r2SCAN predicts that cubic Pb2LuAl3O8 (Pn-3m) has an electron effective mass mn* (density of states) of 1.6 m₀, a conduction band effective density of states Nc at 300 K of 5e+19 cm^-3, an energy separation between the two lowest conduction bands of 0.00 eV, an effective hole mass of 3.0 m₀, a mdh* of 6.1 m₀ and a Nv at 300 K of 3.7e+20 cm^-3.

r²SCAN+U predicts that monoclinic BaCeCl5 (C2/c) has an electron effective mass mn* (density of states) of 18 m₀, a conduction band effective density of states Nc at 300 K of 2e+21 cm^-3, a CB1–CB2 separation within the CBM spin channel of 0.00 eV, an energy of the opposite-spin conduction band minimum above the CBM of 0.87 eV, a mdh* of 17 m₀ and a Nv at 300 K of 1.7e+21 cm^-3.

r²SCAN+rVV10 predicts that rhombohedral RbTbTe2 (R-3m) has an electron effective mass mn* (density of states) of 1.3 m₀, a conduction band effective density of states Nc at 300 K of 3.8e+19 cm^-3, an energy separation between the two lowest conduction bands of 1.95 eV, an effective hole mass of 0.52 m₀, a mdh* of 1.0 m₀ and a Nv at 300 K of 2.7e+19 cm^-3.

r²SCAN+rVV10 predicts that triclinic C2H10K4N2OPbSe4 (P-1) has an electron effective mass mn* (density of states) of 1.5 m₀, a conduction band effective density of states Nc at 300 K of 4.8e+19 cm^-3, an energy separation between the two lowest conduction bands of 0.21 eV, an effective hole mass of 4.7 m₀, a mdh* of 7.7 m₀ and a Nv at 300 K of 5.4e+20 cm^-3.

r²SCAN+U gives orthorhombic LiCuFeO4 (Imma) an electron effective mass mn* (density of states) of 7.5 m₀, a conduction band effective density of states Nc at 300 K of 5.1e+20 cm^-3, a CB1–CB2 separation within the CBM spin channel of 0.00 eV, an effective hole mass of 3.4 m₀, a mdh* of 6.2 m₀ and a Nv at 300 K of 3.9e+20 cm^-3.

r²SCAN+rVV10 gives monoclinic C16H12BrN (C2) an electron effective mass mn* (density of states) of 5.1 m₀, a conduction band effective density of states Nc at 300 K of 2.8e+20 cm^-3, an energy separation between the two lowest conduction bands of 0.04 eV, an effective hole mass of 12 m₀, a mdh* of 8.5 m₀ and a Nv at 300 K of 6.2e+20 cm^-3.

r2SCAN gives triclinic Rb4PoO4 (P-1) an electron effective mass mn* (density of states) of 7.1 m₀, a conduction band effective density of states Nc at 300 K of 4.7e+20 cm^-3, an energy separation between the two lowest conduction bands of 0.17 eV, an effective hole mass of 17 m₀, a mdh* of 15 m₀ and a Nv at 300 K of 1.4e+21 cm^-3.

r²SCAN+U gives triclinic SrCaCo(PO4)2 (P-1) an electron effective mass mn* (density of states) of 23 m₀, a conduction band effective density of states Nc at 300 K of 2.8e+21 cm^-3, a CB1–CB2 separation within the CBM spin channel of 0.07 eV, a mdh* of 16 m₀, a Nv at 300 K of 1.7e+21 cm^-3 and an E(VB) − E(VB−1) in the spin channel of the valence-band maximum of 0.08 eV.

r2SCAN gives trigonal CsAl(SeO4)2 (P-3) an electron effective mass mn* (density of states) of 0.65 m₀, a conduction band effective density of states Nc at 300 K of 1.3e+19 cm^-3, an energy separation between the two lowest conduction bands of 0.83 eV, an effective hole mass of 4.7 m₀, a mdh* of 6.6 m₀ and a Nv at 300 K of 4.2e+20 cm^-3.

r2SCAN gives rhombohedral CaAg2MgCl6 (R3) an electron effective mass mn* (density of states) of 0.41 m₀, a conduction band effective density of states Nc at 300 K of 6.5e+18 cm^-3, an energy separation between the two lowest conduction bands of 1.79 eV, an effective hole mass of 4.6 m₀, a mdh* of 10 m₀ and a Nv at 300 K of 8.3e+20 cm^-3.

r²SCAN+rVV10 gives trigonal Rb2KIrCl6 (P-3m1) an electron effective mass mn* (density of states) of 3.7 m₀, a conduction band effective density of states Nc at 300 K of 1.8e+20 cm^-3, an energy separation between the two lowest conduction bands of 0.37 eV, an effective hole mass of 6.7 m₀, a mdh* of 16 m₀ and a Nv at 300 K of 1.6e+21 cm^-3.

r²SCAN+rVV10 predicts that monoclinic Tl2SrZrSe4 (P2/m) has an electron effective mass mn* (density of states) of 2.6 m₀, a conduction band effective density of states Nc at 300 K of 1e+20 cm^-3, an energy separation between the two lowest conduction bands of 0.77 eV, an effective hole mass of 0.26 m₀, a mdh* of 0.29 m₀ and a Nv at 300 K of 3.9e+18 cm^-3.

r2SCAN predicts that triclinic KZrF5 (P-1) has an electron effective mass mn* (density of states) of 12 m₀, a conduction band effective density of states Nc at 300 K of 1.1e+21 cm^-3, an energy separation between the two lowest conduction bands of 0.02 eV, an effective hole mass of 44 m₀, a mdh* of 20 m₀ and a Nv at 300 K of 2.2e+21 cm^-3.

r²SCAN+rVV10 gives monoclinic Tl3NpSb2Se6 (C2/m) an electron effective mass mn* (density of states) of 0.24 m₀, a conduction band effective density of states Nc at 300 K of 3e+18 cm^-3, a CB1–CB2 separation within the CBM spin channel of 0.14 eV, an effective hole mass of 2.2 m₀, a mdh* of 2.9 m₀ and a Nv at 300 K of 1.2e+20 cm^-3.

r2SCAN predicts that PrGaTeO6 (P-31c) has an electron effective mass mn* (density of states) of 0.49 m₀, a conduction band effective density of states Nc at 300 K of 8.5e+18 cm^-3, an energy separation between the two lowest conduction bands of 0.76 eV, an effective hole mass of 5.4 m₀, a mdh* of 14 m₀ and a Nv at 300 K of 1.3e+21 cm^-3.

r2SCAN predicts that monoclinic YScPt2Sb2 (Pm) has an electron effective mass mn* (density of states) of 2.5 m₀, a conduction band effective density of states Nc at 300 K of 1e+20 cm^-3, an energy separation between the two lowest conduction bands of 0.00 eV, an effective hole mass of 0.30 m₀, a mdh* of 0.84 m₀ and a Nv at 300 K of 1.9e+19 cm^-3.